formula; symmetry; case; method; remark; surface energy [J/m2]
Sr3WO6; R-3; (11-20) surface; r2SCAN; may be polar; 1.49